DFT results

BaAu2As2 [P2_1/m, monoclinic] by PBEsol -> calculated band-gap energy 0.00 eV